According to LAK on r2SCAN geometries, an O atom (neighbours Ga at 1.82 Å (which has 4 O), Zn at 1.91 Å (4 O), In at 2.27 Å (6 O); 1.47 Å from the defect) at an O vacancy (charge +2; the missing O was bonded to 1 In and 2 Ga; nearest metals Ga at 1.9 Å, Ga at 2.2 Å, In at 2.3 Å, Zn at 2.8 Å and Zn at 2.9 Å) in a-InGaZnO4 (remark: such values missed their lab check; a learned potential made the glass) has a quadrupole coupling C_Q of ¹⁷O of 4.15 MHz and a field-gradient asymmetry η of 0.44.
At the PBE0-D3(BJ)//ωB97X-D3(BJ) level, the dipolar dissociation (DD) channel e⁻ + AsOBr3 → O⁻ + [AsBr3]⁺ + e⁻ (gas phase) (remark: not checked against measurements) shows a thermochemical threshold energy at 0 K of 11.18 eV.
According to LAK on r2SCAN geometries, a Ga atom (bonded to 4 O; 3.15 Å from the defect) at an O vacancy (charge 0; the missing O was bonded to 1 In, 1 Ga and 1 Zn; nearest metals Ga at 1.5 Å, In at 1.7 Å, Zn at 2.0 Å, Ga at 3.1 Å and Zn at 3.5 Å) in non-crystalline In–Ga–Zn oxide with [In]:[Ga]:[Zn] = 2:1:1 (remark: such values missed their lab check; a learned potential made the glass) has a quadrupole coupling C_Q of ⁷¹Ga of -16.2 MHz.
According to rev-vdW-DF2, substitutional N at the Mo site 1.2 Å below the Si-terminated (10-11) surface of hexagonal MoSi2 (nitrogen relaxes away from the ideal site) has a height of N above the clean surface's top atoms of -0.20 Å, a displacement of N from the lattice site of 2.33 Å, a distance from N to the nearest Si of 1.79 Å, a Bader charge of N of -2.08 e and a largest displacement of a host atom of 0.65 Å.